* rhombohedral InGaPAs (R3m, no. 160), neutral vacant As site (site 2 of 4), 48-atom cell: r2SCAN+D3(BJ) (remark: doubtful: the moment doesn't fit the electron count, so bands are partly filled on this k-mesh) net μ_spin per cell 0.750 μB, largest local spin magnetic moment μ_spin 0.072 μB
* triclinic CsLi₂YBr₆ (P1, no. 1), Cd-for-Li substitution (site 2 of 2), 1 in 6: r2SCAN+D3(BJ) net μ_spin per cell 1 μB, largest local spin magnetic moment μ_spin 0.404 μB
* Sc2S3 (C2/c), neutral Sc vacancy (site 2 of 2), 30-atom cell: MS2 (remark: doubtful: the moment doesn't fit the electron count, so bands are partly filled on this k-mesh) net μ_spin per cell 2.843 μB, largest local spin magnetic moment μ_spin 0.365 μB
* monoclinic AgNCO (P2₁/m, no. 11), Bi-for-C substitution, 1 in 8: rVV10 (remark: doubtful: the cell isn't fully relaxed) net μ_spin per cell 1 μB, largest local spin magnetic moment μ_spin 0.546 μB